Q: What does r²SCAN give for monoclinic Cs₂RbCoC₆N₆ in P2₁/c?
A: The bulk over shear modulus is 3.08, the longitudinal sound speed is 2.92 km/s, the transverse sound speed is 1.39 km/s, the mean sound speed is 1.56 km/s, the Debye temperature is 165 K and the minimum lattice thermal conductivity is 0.40 W/(m K).

Q: What does r²SCAN give for orthorhombic In₅Ag₂Ca in Immm?
A: The interband ε2 (3 eV) is 11 and the interband ε2 (5 eV) is 2.4.

Q: What does r²SCAN give for orthorhombic Fe₈La₃B₆ in Fmmm?
A: The electrons per atom (filled shells, La 5d) is 2.3, the band centre from the Fermi level (filled shells, La 5d) is -3.06 eV, the electrons per atom (filled shells, La 4f) is 0.2, the band centre from the Fermi level (filled shells, La 4f) is -2.13 eV, the electrons per atom (filled shells, Fe 3d) is 6.7 and the band centre from the Fermi level (filled shells, Fe 3d) is -2.74 eV.

Q: What does r²SCAN give for monoclinic AlNi₂Sc₄Ge₄ in C2/m?
A: The electrons per atom (filled shells, Sc 3d) is 1.9, the band centre from the Fermi level (filled shells, Sc 3d) is -2.10 eV, the electrons per atom (filled shells, Ni 3d) is 8.9, the band centre from the Fermi level (filled shells, Ni 3d) is -2.04 eV, the electrons per atom (filled shells, Al 3p) is 2.3 and the band centre from the Fermi level (filled shells, Al 3p) is -3.55 eV.